Calculated properties

Calculations on monoclinic C5H5NO3SZn [P21/c, No. 14] with r²SCAN+rVV10 yield an electrons per atom (filled shells, N 2p) of 3.7, a band centre from the valence band top (filled shells, N 2p) of -5.11 eV, an electrons per atom (filled shells, H 1s) of 0.7, a band centre from the valence band top (filled shells, H 1s) of -6.32 eV, an electrons per atom (filled shells, Zn 3d) of 9.9 and a band centre from the valence band top (filled shells, Zn 3d) of -4.89 eV.
With DFT (r2SCAN), we obtain for monoclinic Hf2Au6Zn [C2/m, No. 12] an electrons per atom (filled shells, Hf 5d) of 3.2, a band centre from the Fermi level (filled shells, Hf 5d) of -3.20 eV, an electrons per atom (filled shells, Au 5d) of 9.6, a band centre from the Fermi level (filled shells, Au 5d) of -5.16 eV, an electrons per atom (filled shells, Zn 3d) of 10 and a band centre from the Fermi level (filled shells, Zn 3d) of -7.59 eV.
Calculations on monoclinic TlReO4 with DFT (r2SCAN) yield an electrons per atom (filled shells, O 2p) of 4.7 and a band centre from the valence band top (filled shells, O 2p) of -2.65 eV.
With DFT (r2SCAN), we obtain for Sc9Mg5Ni4 [P4/mmm] an electrons per atom (filled shells, Sc 3d) of 2.0, a band centre from the Fermi level (filled shells, Sc 3d) of -1.49 eV, an electrons per atom (filled shells, Ni 3d) of 8.9 and a band centre from the Fermi level (filled shells, Ni 3d) of -2.17 eV.